DFT results

Ca-site-substituted CaTiO3 in the perovskite structure (1 Cd per 8 f.u.) (relaxed cell with no stress, space-group Pm) was studied in r2SCAN+rVV10 (remark: not checked against measurements), where its effective coordination number of Cd equals 6, its largest displacement of Cd from its ideal site equals 0.13 Å, its mean bond length of Ti equals 1.952 Å, its shortest bond of Ti equals 1.886 Å, its effective coordination number of Ti equals 5.9 and its largest displacement of Ti from its ideal site equals 0.09 Å.